Computed values

r2SCAN run on Pt₁₂AgGa₃ in P4/mmm, no. 123 finished: Vzz(Ag) = 0.76 ×10²¹ V/m², electric field gradient asymmetry η at the silver nucleus = 0.00
r2SCAN+U run on K₃Cu₂CoF₉ in P4/mmm, no. 123 finished: Vzz(Cu) = 32.1 ×10²¹ V/m², electric field gradient asymmetry η at the copper nucleus = 0.00, absolute value of eQV_zz/h at the copper nucleus = 171 MHz, highest nuclear quadrupole resonance frequency of copper = 85.3 MHz, Vzz(Co) = 9.41 ×10²¹ V/m², electric field gradient asymmetry η at the cobalt nucleus = 0.05
r2SCAN run on RaReO4 in I41/a finished: Vzz(O) = 4.64 ×10²¹ V/m², electric field gradient asymmetry η at the oxygen nucleus = 0.85, absolute value of eQV_zz/h at the oxygen nucleus = 2.87 MHz, highest nuclear quadrupole resonance frequency of oxygen = 0.778 MHz
r2SCAN run on TlPd₂S₃ in P3̄m1, no. 164 finished: Vzz(Tl) = -18.3 ×10²¹ V/m², electric field gradient asymmetry η at the thallium nucleus = 0.00, Vzz(S) = -4.43 ×10²¹ V/m², electric field gradient asymmetry η at the sulfur nucleus = 0.32, absolute value of eQV_zz/h at the sulfur nucleus = 7.44 MHz, highest nuclear quadrupole resonance frequency of sulfur = 3.78 MHz
r2SCAN+rVV10 run on Sr2SnBiN in P4/mmm finished: Vzz(Bi) = -64.5 ×10²¹ V/m², electric field gradient asymmetry η at the bismuth nucleus = 0.00, absolute value of eQV_zz/h at the bismuth nucleus = 658 MHz, highest nuclear quadrupole resonance frequency of bismuth = 110 MHz, Vzz(N) = 7.33 ×10²¹ V/m², electric field gradient asymmetry η at the nitrogen nucleus = 0.00
r2SCAN run on CaZrPt in P4/nmm finished: Vzz(Ca) = -1.85 ×10²¹ V/m², electric field gradient asymmetry η at the calcium nucleus = 0.00, absolute value of eQV_zz/h at the calcium nucleus = 1.83 MHz, highest nuclear quadrupole resonance frequency of calcium = 0.391 MHz, Vzz(Zr) = 5.21 ×10²¹ V/m², electric field gradient asymmetry η at the zirconium nucleus = 0.00
r2SCAN run on SrAg₂MnS₄ in I4̄2m, no. 121 finished: Vzz(Ag) = 9.69 ×10²¹ V/m², electric field gradient asymmetry η at the silver nucleus = 0.00, Vzz(Sr) = -1.69 ×10²¹ V/m², electric field gradient asymmetry η at the strontium nucleus = 0.00, absolute value of eQV_zz/h at the strontium nucleus = 12.4 MHz, highest nuclear quadrupole resonance frequency of strontium = 2.07 MHz
r2SCAN+rVV10 run on HfI2Br2 in P2/c finished: Vzz(Hf) = -9.79 ×10²¹ V/m², electric field gradient asymmetry η at the hafnium nucleus = 0.56, absolute value of eQV_zz/h at the hafnium nucleus = 798 MHz, highest nuclear quadrupole resonance frequency of hafnium = 165 MHz, Vzz(I) = -27.6 ×10²¹ V/m², electric field gradient asymmetry η at the iodine nucleus = 0.39